Calculated properties

PBEsol run on K2TlAsCl6 (R3), +1.6% biaxial strain in the (11-20) plane, other dimensions held finished: frequency of the lowest Γ-point optical mode (negative values denote imaginary frequencies) = 40.27 cm-1
HSE06 run on Al2CO (R-3m, #166), +0.75% biaxial strain in the (10-10) plane finished: theoretical Eg = 1.65 eV
r²SCAN+rVV10 run on Sc4CNO2 (I4/mmm) finished: DOS within ~0.2 eV of EF = 0.180 states/eV per atom
r2SCAN run on RbVCl3 (P63/mmc) (remark: not the ground state) finished: magnetic moment per atom = 0.60 μ_B/atom
HSEsol run on VReAs (P4/nmm, #129) finished: theoretical Eg = 0.00 eV
SevenNet-0 (machine-learned potential) run on BaY2O3 (C2/m, #12) finished: Debye temperature from elastic constants = 312.6 K
LDA run on Al2B2AsP3 (Pm, #6) finished: ΔEf = -0.27 eV per atom
MS-PBEl run on K2TlAsBr6 (R3, #146) finished: average volume per atom = 38.8 Å³ per atom